We ran LDA on Pd (at 5 GPa) and found that its density of states within about 0.2 eV of the Fermi level is 2.043 states/eV per atom and its mean Fermi velocity is 3.082 10⁵ m/s.
We ran PET-OMAD-S (machine-learned potential) on rock-salt ScAs (Fm-3m) and found that its shear modulus (Hill average) is 51.30 GPa, its Young's modulus (Hill average) is 129.1 GPa, its elastic constant C11 is 205.3 GPa, its elastic constant C12 is 30.86 GPa, its elastic constant C44 is 35.42 GPa and its Poisson's ratio (Hill average) is 0.258.
When NbAl (I41/amd) is calculated with PBEsol, the lattice constant a is 3.909 Å, the lattice constant c is 8.641 Å, the density is 6.030 g/cm³ and the mean distance to the nearest neighbour is 2.764 Å.
We ran PBEsol on BeWO4 (F-43m) and found that its calculated band gap is 4.67 eV.